Simulation summary

With r2SCAN+rVV10, we obtain for a bilayer of H-MoSTe (Te-Mo-S from the bottom) on H-MoSTe (S-Mo-Te from the bottom) in AbA AcA stacking (stacking sequence read from the bottom up, capital letters denote anions) (remark: not checked against measurements) a total energy referenced to the AbA BaB-stacked structure of 76.56 meV per unit cell and an interlayer separation measured between the facing planes of atoms of 4.235 Å.